elementary step CH3CH2OH* ⟶ CH3CH2O* + H* on a Ru(0001) surface precovered with 2,3-dimethylbutadiene at 1.3 nm⁻², 1.59 nm² cell, dmbd: 2,3-dimethylbutadiene
functional: RPBE//rev-vdW-DF2
remark: the clean surface's cell may differ in width
TS energy shift, covered minus clean surface, gas-referenced: 0.11 eV

Rh(acac)3* ⟶ Rh(acac)2* + acac* over Rh(111) at an acac precoverage of 1.3 nm⁻², 1.57 nm² cell, acac: acetylacetonate
functional: r2SCAN+rVV10//rev-vdW-DF2
remark: the same calculation in rev-vdW-DF2 missed its lab check on clean surfaces' barriers; the energy of spin polarization is rev-vdW-DF2's; DFT didn't follow the whole path; the slab's lower magnetic state isn't used; the clean surface's value is doubtful; further bonds break past the saddle
TS energy shift, covered minus clean surface, gas-referenced: 1.89 eV

surface step Ir(acac)3* → Ir(acac)2* + acac* on a slab of Ir(111) carrying 3.1 preadsorbed C2H5 per nm², 1.61 nm² cell, acac: acetylacetonate
functional: optB88-vdW//rev-vdW-DF2
remark: the same calculation in rev-vdW-DF2 missed its lab check on clean surfaces' barriers; the clean surface was searched harder than the layer; DFT didn't follow the whole path; the clean surface's value is doubtful
TS energy shift, covered minus clean surface, gas-referenced: 0.98 eV

surface step Mo(acac)3* → Mo(acac)2* + acac* on a slab of Mo(110) carrying 4.6 preadsorbed CH3 per nm², 1.75 nm² cell, acac: acetylacetonate
functional: rev-vdW-DF2
remark: this method missed its lab check on clean surfaces' barriers; it binds differently on the clean surface
TS energy shift, covered minus clean surface, gas-referenced: 3.92 eV

the reaction Co(CH2CHCH2)(CO)3* → Co(CH2CHCH)(CO)3* + H* on Si-terminated CoSi2(111) precovered with 5.4 CH3 per nm², 1.49 nm² cell
functional: optB88-vdW//rev-vdW-DF2
remark: the same calculation in rev-vdW-DF2 missed its lab check on clean surfaces' barriers; the surface itself rearranges; it binds differently on the clean surface
TS energy shift, covered minus clean surface, gas-referenced: 0.10 eV

surface reaction of adsorbed Si3H8 with adsorbed F, giving adsorbed SiH3SiH2SiH2 and HF, on Si-terminated C54-TiSi2(111) carrying 13.2 pre-adsorbed F per nm², 1.36 nm² cell
functional: rev-vdW-DF2
remark: this method missed its lab check on clean surfaces' barriers; the layer has a lower arrangement that the search missed; the barrier may be too high, as the path starts above the reactants' lowest state; the surface itself rearranges; the layer rearranges into a lower form than its reference; the search may have missed a lower arrangement of the layer; may include a further rebuilding of the surface; the layer is metastable; it binds differently on the clean surface
TS energy shift, covered minus clean surface, gas-referenced: 0.61 eV

reaction Cu(hfac)(cod)* → Cu(cyclo[CH2CH2CHCHCH2CHCHCH])(hfac)* + H* on Al-terminated θ-CuAl2(001) precovered with 13.7 H per nm², 1.83 nm² cell, cod: 1,5-cyclooctadiene, hfac: hexafluoroacetylacetonate
functional: optB88-vdW//rev-vdW-DF2
remark: the same calculation in rev-vdW-DF2 missed its lab check on clean surfaces' barriers; the surface itself rearranges; the layer rearranges into a higher form than its reference, and a lower one may exist; may include a further rebuilding of the surface; it binds differently on the clean surface
TS energy shift, covered minus clean surface, gas-referenced: 0.63 eV

reaction SiH3N(CH3)2* → SiH2N(CH3)2* + H* on Si-terminated IrSi(011) (axes b < a < c) precovered with 7.6 Si per nm², 1.57 nm² cell
functional: r2SCAN+rVV10//rev-vdW-DF2
remark: the same calculation in rev-vdW-DF2 missed its lab check on clean surfaces' barriers; the clean surface's value is doubtful
TS energy shift, covered minus clean surface, gas-referenced: 0.82 eV

Ni(CO)4* dissociation to Ni(CO)3* and CO* on Al–Ni-terminated NiAl(110) with an adlayer of 12.8 Al atoms nm⁻², 0.94 nm² cell
functional: optB88-vdW//rev-vdW-DF2
remark: the same calculation in rev-vdW-DF2 missed its lab check on clean surfaces' barriers; the saddle has no imaginary mode on a rigid slab; the surface itself rearranges; the clean surface was searched harder than the layer; the clean surface's value is doubtful
TS energy shift, covered minus clean surface, gas-referenced: 1.22 eV

reaction Si2H6* → SiH3SiH2* + H* on Si-terminated MnP-type RhSi(011) (axes b < a < c) precovered with 4.4 CH2CHCH2 per nm², 1.58 nm² cell
functional: r2SCAN+rVV10//rev-vdW-DF2
remark: the same calculation in rev-vdW-DF2 missed its lab check on clean surfaces' barriers; the barrier may be too high, as the path starts above the reactants' lowest state; the layer rearranges into a higher form than its reference, and a lower one may exist; the clean surface was searched harder than the layer; the saddle is mainly another motion than the bond's breaking; it binds differently on the clean surface
TS energy shift, covered minus clean surface, gas-referenced: 1.70 eV

the reaction Si2Cl6* → 2 SiCl3* on Co/Si-terminated CoSi(100) precovered with 1.9 (Cp) per nm², 1.56 nm² cell
functional: rev-vdW-DF2
remark: this method missed its lab check on clean surfaces' barriers; the barrier may be far too high, as the path may not begin at the reactant's lowest pose; the clean surface's value is doubtful; the clean surface's cell may differ in width
TS energy shift, covered minus clean surface, gas-referenced: 1.01 eV

the reaction SiH2Cl2* → SiH2Cl* + Cl* on Si-terminated NbSi2(10-12) precovered with 16.9 Nb per nm², 1.53 nm² cell
functional: RPBE//rev-vdW-DF2
remark: the layer has a lower arrangement that the search missed; the surface itself rearranges; the layer is metastable; the clean surface's value is doubtful; further bonds break past the saddle
TS energy shift, covered minus clean surface, gas-referenced: -2.54 eV

Al(CH3)2Cl* → Al(CH3)2* + Cl* elementary reaction on Al-terminated Al3Ta ((110) facet) with an Cl precoverage of 8.6 per nm², 1.4 nm² cell
functional: rev-vdW-DF2
remark: this method missed its lab check on clean surfaces' barriers; the layer has a lower arrangement that the search missed; the surface itself rearranges; the layer rearranges into a higher form than its reference, and a lower one may exist; may include a further rebuilding of the surface; the clean surface was searched harder than the layer; the clean surface's value is doubtful
TS energy shift, covered minus clean surface, gas-referenced: 2.55 eV

the reaction RhCl(CO)2* → RhCl(CO)* + CO* on Al/Rh-terminated RhAl(110) precovered with 15.8 Rh per nm², 1.01 nm² cell
functional: rev-vdW-DF2
remark: this method missed its lab check on clean surfaces' barriers; the surface itself rearranges; the clean surface's value is doubtful
TS energy shift, covered minus clean surface, gas-referenced: -0.65 eV

SiHCl3* → SiHCl2* + Cl* over Si-terminated tetragonal WSi2(112) in the presence of 9.6 CO per nm², 1.24 nm² cell
functional: r2SCAN+rVV10//rev-vdW-DF2
remark: the same calculation in rev-vdW-DF2 missed its lab check on clean surfaces' barriers; the layer has a lower arrangement that the search missed; the surface itself rearranges; counts from the reactant's rearranged layer; the top may be too high, as its layer is in a higher form than the reactant's; the search may have missed a lower arrangement of the layer; may include a further rebuilding of the surface; the layer is metastable; it binds differently on the clean surface
TS energy shift, covered minus clean surface, gas-referenced: 0.60 eV